## AlSb (F-43m) with a substitutional tin concentration of 1.1×10²¹ cm⁻³ (6.25% of the aluminum sublattice), periodic array of neutral dopants, at the undoped r2SCAN+rVV10 lattice, no spin-orbit coupling
HSE06 on r²SCAN geometries results
remark: not checked against measurements; its carriers are neither clearly free nor bound
computed majority-spin in-gap impurity band centroid above the valence band edge: 1.45 eV
computed lower edge of the majority-spin in-gap impurity band relative to the VBM: 1.06 eV
computed top of the majority-spin in-gap impurity band relative to the VBM: 1.59 eV
filling fraction of the dopant-induced majority-spin band in the gap: 95 %
percentage tin character of the dopant-induced in-gap band in the majority spin channel: 21 %
fraction of the majority-spin in-gap impurity band localized on the nearest neighbors of Sn: 44 %